Simulation summary

| crystal | space group | method | result |
|---|---|---|---|
| TaVAl2 | P4/mmm | DFT-r2SCAN | average QTAIM charge of Ta -0.68 e; average QTAIM charge of V 0.45 e; average QTAIM charge of Al 0.11 e |
| TmPtIn | #189 | DFT-r2SCAN | average QTAIM charge of Tm 1.67 e; average QTAIM charge of Pt -1.79 e; average QTAIM charge of In 0.12 e |
| Sb3O2S2 | #12 | r²SCAN+rVV10 | average QTAIM charge of Sb 1.44 e; average QTAIM charge of O -1.29 e; average QTAIM charge of S -0.86 e |
| ScNi6Ge6 | #71 | DFT-r2SCAN | average QTAIM charge of Sc 1.53 e; average QTAIM charge of Ni -0.17 e; average QTAIM charge of Ge -0.09 e |
| Mn6Ga5 | #12 | DFT-r2SCAN | average QTAIM charge of Mn 0.27 e; average QTAIM charge of Ga -0.32 e |
| WMo2Fe | #65 | DFT-r2SCAN | average QTAIM charge of W -0.08 e; average QTAIM charge of Mo 0.08 e; average QTAIM charge of Fe -0.08 e |
| La4AgGa3 | #123 | DFT-r2SCAN | average QTAIM charge of La 1.24 e; average QTAIM charge of Ag -1.06 e; average QTAIM charge of Ga -1.30 e |
| CaCu9Ge4 | #140 | DFT-r2SCAN | average QTAIM charge of Ca 1.46 e; average QTAIM charge of Cu -0.06 e; average QTAIM charge of Ge -0.22 e |